DFT results

## Hf₂NbCN₂ [I4mm], Ta_{Hf} (next to 4 C and 2 N), 1 in 10
r²SCAN results
substitution energy E_sub: 0.93 eV